Task: estimate the GGA-PBEsol result for Y3Zn2In (space group P4/mmm).
Answer: elastic constant C33 90.32 GPa, elastic constant C44 54.75 GPa, Poisson's ratio (Hill average) 0.273, longitudinal speed of sound in a polycrystal 4.289 km/s, transverse speed of sound in a polycrystal 2.397 km/s and elastic Debye temperature 279.1 K

Task: estimate the PET-OMat-S (machine-learned potential) result for BaCu2Al (space group P6_3/mmc).
Answer: shear modulus (Hill average) 19.64 GPa, Young's modulus (Hill average) 51.62 GPa, elastic constant C11 103.1 GPa, elastic constant C12 37.95 GPa, elastic constant C13 17.83 GPa and elastic constant C33 74.41 GPa

Task: estimate the B1WC result for TiIrAs (space group F-43m) (in the TiCoAs lattice).
Answer: calculated band gap 2.0 eV

Q: What does r2SCAN+D4 give for Ga2S2Te (space group I41md)?
A: The calculated band gap is 2.5 eV.

Q: What does GGA-PBEsol give for NbNi2 (space group P6/mmm) (at 12 GPa)?
A: The volume is 12 Å³ per atom.

Task: estimate the DFT-LDA result for Ta2W4Ru (space group R-3m).
Answer: density of states within about 0.2 eV of the Fermi level 0.640 states/eV per atom

Task: estimate the HSE result for GaGeP (space group P3m1).
Answer: mean electron mass 0.17 electron masses

Q: What does r²SCAN give for KGaTe2 (space group I4/mcm)?
A: The mean electron mass is 0.29 electron masses.

Task: estimate the PBEsol+D3 result for SnSTe (space group I2_12_12_1) (uniaxial [100] strain of -1%) (remark: doubtful: it relaxed to a cell whose proportions differ from the given one's by over 8%).
Answer: energy relative to the unstrained cell 0.282 meV/atom and uniaxial stress, positive in tension -0.279 GPa

Task: estimate the SevenNet-0 (machine-learned potential) result for Cd2La3In (space group P4/mmm).
Answer: shear modulus (Hill average) 6.92 GPa, Young's modulus (Hill average) 19.72 GPa, elastic constant C11 47.78 GPa, elastic constant C12 42.51 GPa, elastic constant C13 43.07 GPa and elastic constant C33 47.70 GPa

Q: What does GGA-PBEsol give for K2NaAsBr2Cl4 (space group I4/mmm) (remark: without LO-TO splitting)?
A: The top optical phonon is 276 cm⁻¹.

Task: estimate the GFN1-xTB (tight binding) result for TaTi5C3 (space group P31m).
Answer: lowest optical phonon at the zone centre (negative if imaginary) 143.9 cm⁻¹

Q: What does r²SCAN give for Na2SnZrSe2S2 (space group P2/m)?
A: The volume is 24 Å³ per atom.

Task: estimate the mBEEF result for BaH2CdO2Cl2 (space group P3m1).
Answer: volume 19 Å³ per atom

Q: What does r²SCAN give for Mg2CdZn2Se5 (space group I-4m2)?
A: The lowest optical phonon at the zone centre (negative if imaginary) is 38.71 cm⁻¹, the mean electronic relative permittivity is 5.428 and the long-wavelength refractive index (mean over directions) is 2.330.

Task: estimate the HSE result for Zn2SO (space group Pm).
Answer: density 4.788 g/cm³, mean distance to the nearest neighbour 2.083 Å, lattice constant a 6.070 Å, lattice constant b 3.554 Å, lattice constant c 8.863 Å and β of the conventional cell 103.3 °

Task: estimate the DFT-LDA result for In2Al2N3P (space group P3m1).
Answer: volume 14 Å³ per atom

Q: What does HSEsol give for KLi2Sb (space group Pmmn) (in the KLi2As lattice)?
A: The calculated band gap is 1.5 eV.

Task: estimate the r2SCAN+rVV10 result for Sr2Mn2OTe2F2 (space group I4/mmm).
Answer: energy of formation -2.4 eV per atom

Task: estimate the r²SCAN result for ordered Al0.5Ga0.5P0.75As0.25 (space group Fmm2).
Answer: volume 21 Å³ per atom

Task: estimate the HSEsol+SOC result for KHfO3 (space group C2/m).
Answer: mean electron mass 1.06 electron masses

Q: What does HSE give for LaPd2Ga (space group R-3m)?
A: The bulk modulus is 88 GPa.

Q: What does PET-OMat-S+D3(BJ) (machine-learned potential) give for ordered Cs1.5K0.5LiP (space group Pm)?
A: The lowest optical phonon at the zone centre (negative if imaginary) is 46.37 cm⁻¹.

Task: estimate the r²SCAN result for SnSi4O9 (space group C2) (remark: doubtful).
Answer: mean electron mass 1.44 electron masses

Task: estimate the HSE result for LaTi2NiPd (space group I4mm).
Answer: density of states within about 0.2 eV of the Fermi level 0.699 states/eV per atom, shear modulus (Hill average) 29.48 GPa, Young's modulus (Hill average) 80.47 GPa, elastic constant C11 160.1 GPa, elastic constant C12 78.94 GPa and elastic constant C13 79.46 GPa

Q: What does GGA-PBEsol give for K4AuI2Cl (space group P2/m)?
A: The bulk modulus is 13 GPa.

Q: What does B3PW91 give for ordered Cs0.75K0.25Au (space group Pm-3m) (in the Cs3RbAu4 lattice)?
A: The calculated band gap is 2.7 eV.

Task: estimate the GGA-PBEsol result for delta-Al3Ni2.
Answer: energy of formation -0.6 eV per atom
Experiment gives it a formation enthalpy of -67.5 kcal/mol (298 K).

Task: estimate the GGA-PBEsol result for Y2Zn6Ga (space group P-3m1).
Answer: lowest optical phonon at the zone centre (negative if imaginary) 86.13 cm⁻¹

Task: estimate the r²SCAN result for Cr4Ni (space group Fmmm).
Answer: volume 11 Å³ per atom

Task: estimate the DD-RSH-CAM result for Dion–Jacobson phase CsSr2Nb3O10.
Answer: calculated band gap 4.1 eV

Q: What does GGA-PBEsol give for Th2N2ClF (space group R3m)?
A: The mean electronic relative permittivity is 5.258, the long-wavelength refractive index (mean over directions) is 2.293 and the birefringence (extraordinary less ordinary index) is -0.252.